Calculated properties

Na3Tl(TeO3)2 (space group P-3) by r2SCAN meta-GGA -> average QTAIM charge of Na 0.89 e, average QTAIM charge of Tl 0.71 e, average QTAIM charge of Te 2.15 e, average QTAIM charge of O -1.28 e
La2Zn2Al3 (space group C2/m) by r2SCAN meta-GGA -> elastic stiffness constant C11 136 GPa, elastic stiffness constant C12 39.8 GPa, elastic stiffness constant C13 24.7 GPa, elastic stiffness constant C22 126 GPa, elastic stiffness constant C23 25.9 GPa, elastic stiffness constant C33 123 GPa